Simulation summary

a bilayer of MoSSe (S-Mo-Se from the bottom) on MoSSe (Se-Mo-S from the bottom) midway between AbA BcB and AbA CaC stacking (at +4% biaxial strain, sites lettered from the bottom, anions in capitals) was studied in r2SCAN+rVV10 (remark: not checked against measurements), where its energy relative to AbA BcB stacking equals 18.15 meV per unit cell and its interlayer spacing between the facing atomic planes equals 3.121 Å.

Within r2SCAN, an O atom (bonded to 1 Ga and 2 Zn; 2.77 Å from the defect) at an O vacancy holding one H (charge +1; as H on metal; the missing O was bonded to 1 Ga and 3 Zn; nearest metals Ga at 1.8 Å, Zn at 2.0 Å, Zn at 2.3 Å, Zn at 2.8 Å and Ga at 3.4 Å) in amorphous indium gallium zinc oxide with an atomic ratio of In:Ga:Zn = 1:3:6 (remark: not checked against measurements; a learned potential made the glass; without the cell's charged background, about 0.2 eV higher per unit of positive charge; with the core hole its sign may differ) is found to have an initial-state O 1s binding-energy shift (relative to its element's mean in the defect-free film) of 0.09 eV and an initial-state O 1s binding-energy shift (relative to the same atom without the defect) of 0.07 eV.

A fluorine-for-carbon substitution neighboring a vanadium-for-silicon substitution in 4H-SiC (4H polytype, charge -1, spin 3/2, on the hexagonal site of Si and the quasi-cubic site of C, about Cs symmetry, nucleus: C with 3 Si at 1.84 to 1.85 Å and 1 V at 2.13 Å, 2.13 Å from the atom with the most spin, mean of 2 alike) was studied in HSE06, where its principal ¹³C hyperfine value (smallest in size) equals -8.87 MHz, its principal ¹³C hyperfine value (middle in size) equals -9.43 MHz, its principal ¹³C hyperfine value (largest in size) equals -10.1 MHz and its core-polarization part of the isotropic ¹³C hyperfine coupling equals 1.29 MHz.

The reaction O(g) → O(surface) on Ag(111) surface carrying 27.8 adsorbed oxygen atoms per nm², with no termination before adsorption (0.86 nm² cell) was studied in rev-vdW-DF2//r2SCAN+rVV10 (remark: r2SCAN+rVV10 missed its lab check; a rebuilt layer, which a real surface needn't reach; the slab may be too thin), where its mean reaction energy (from zero up to this coverage) equals -3.40 eV.

Within DD-PBE0 on HSE06 geometries, hydrogen at an interstitial site neighboring hydrogen at an interstitial site (Hᵢ–Hᵢ) in theta-Al₂O₃ in C2/m, no. 12 (charge -1, spin 1/2, about C1 symmetry, nucleus: Al with 4 O at 1.76 to 1.83 Å and 1 H at 2.00 Å, 2.0 Å from the atom with the most spin) (remark: this charge is never the stable one) is found to have a quadrupole coupling eQVzz/h of ²⁷Al of 6.04 MHz and a net spin on the atom (in its Voronoi cell) of 0.032 electrons.

Vanadium (V, which isn't a vacancy) on Y's site in cubic Y2O3 in Ia-3 (on the Y site with 6 O neighbours at a mean 2.28 Å, net spin 1 μB at charge +3 and 0 μB at charge +2) was studied in HISS (remark: the host also self-traps holes; such values missed their lab check), where its vertical photoionization energy (hole release from charge +3) equals 2.29 eV.

An In atom (neighbours O at 2.05, 2.17, 2.19, 2.27 and 2.29 Å; nearest metal Zn at 2.96 Å; 3.04 Å from the defect) at interstitial H (charge +1; as a hydroxyl; nearest metals Zn at 2.3 Å, Zn at 2.5 Å, In at 2.8 Å, In at 2.8 Å and In at 3.0 Å) in amorphous In-Zn mixed oxide with a molar In-to-Zn ratio of 1:3 was studied in r2SCAN (remark: such values missed their lab check, which had only other elements; a learned potential made the glass; includes a lasting rearrangement of the glass; the sign means little, as η is near 1), where its quadrupole coupling C_Q of ¹¹⁵In equals 191 MHz and its field-gradient asymmetry η equals 1.

A Cl atom (bonded to Al) of intact adsorbed AlCl3 on clean monoclinic ZrO₂(1̄11) slab (coverage 0.75 per nm²) was studied in PBEsol ΔSCF on r2SCAN+rVV10 geometries (remark: not checked against measurements; at best metastable, as a reacted form is lower), where its core-level Cl 2p3/2 binding-energy shift (relative to Cl bonded to Al in gaseous AlCl3) equals -2.40 eV.

Within HSE06-D3(BJ)//r2SCAN+rVV10 with a CCSD(T) cluster correction, the etch step (*O)3Si(NH2) + HF(g) + H2O(g) → (*O)2SiF(NH2) + *OH + H2O(g) (HF breaking the Si-O back bond, with H2O as the proton's relay) on α-cristobalite SiO2(101) with 4.9 NH2 per nm² (1.63 nm² cell) (remark: r2SCAN+rVV10 missed its lab check on barriers; a better way to the gas may need less; a lower path may exist; the surface is metastable, as it has a lower form) is found to have an overall barrier (largest rise from any state to a later one, desorption included) of 1.69 eV.

Ta substituting for Al at the Σ3 (111)[11̄0] symmetric tilt grain boundary in NiAl with the CsCl structure (one solute atom per 0.57 nm²) was studied in r2SCAN (remark: not checked against measurements; the fracture surfaces are metastable), where its Rice-Wang change in the work of separation per solute atom (negative if embrittling) (solute left where the cleavage finds it) equals 1.22 eV, its change in the work of separation per area (solute left where the cleavage finds it) equals 0.34 J/m² and its free-surface segregation energy from a substitutional site in bulk NiAl (negative if bound) (solute left where the cleavage finds it) equals 0.50 eV.

A surface Si atom (bonded to 4 N; 0.3 Å below the adsorbate-free surface's top heavy atom) beside reacted MoF6 (split into F3Mo (on N) and 3 × F (on Si)) on beta-Si₃N₄ (0001) (clean surface) (coverage 0.67 per nm²) was studied in r2SCAN on r2SCAN+rVV10 geometries (remark: the surface is metastable, as it has a lower form; other products may be lower), where its Bader charge of Si (ground state) equals 3.06 e and its Bader charge of Si (with the core hole, counting its charge) equals 3.00 e.

Within HSE06 at r2SCAN's lattice, Si on Al's site next to a vacancy of Al in rhombohedral LaAlO3 in R-3c (charge -2, C1 symmetry, local vibrational mode: the only one) (remark: its lab check passed, but had no case like this; may lie within the host's longitudinal optical band) is found to have a harmonic wavenumber of 799 cm-1.